Formula  Space group  System  Method  Remark  Result
3C-SiC  F-43m  C on Si's site next to interstitial H, 3C polytype, charge 0, spin 1/2, about C3v symmetry, nucleus: Si with 4 C at 1.87 to 1.95 Å, 3.06 Å from the atom with the most spin, mean of 6 alike  hybrid DFT (HSE06)  -  Voronoi atomic spin population ρ 0.017 electrons; Ns↑ − Ns↓ in the atom's PAW sphere 0.001 electrons; local p-channel spin population (PAW-sphere projection) 0.005 electrons; d-orbital spin population in the atom's PAW sphere 0.002 electrons
HfO2  Pca21  F on O's site next to F on O's site, charge +1, spin 1/2, on the O site with 3 Hf at a mean 2.10 Å and the O site with 3 Hf at a mean 2.10 Å, about C1 symmetry, nucleus: Hf with 7 O at 2.04 to 2.27 Å, 5.8 Å from the atom with the most spin  PBEsol on HSE06 geometries  this charge is never the stable one; the electron may be partly the host's own  Voronoi atomic spin population ρ 0.004 electrons
diamond cubic Si  Fd-3m  Au on Si's site next to Sb on Si's site, charge -1, spin 1/2, about Cs symmetry, nucleus: Si with 3 Si at 2.32 to 2.37 Å and 1 Au at 2.37 Å, 2.37 Å from the atom with the most spin, mean of 2 alike  r²SCAN on HSE06 geometries  -  Voronoi atomic spin population ρ 0.181 electrons